Calculated properties

L10 titanium monoaluminide (+3% equibiaxial strain in (001), other strain components zero) was studied in optB88-vdW (remark: doubtful), where its energy relative to the unstrained cell equals 21.52 meV/atom.